Simulation summary

compound; space group; theory; isochoric specific heat at 298 K [J/(g K)]
Li4Ca3Si2N6; C2/m; DFT (r2SCAN); 0.902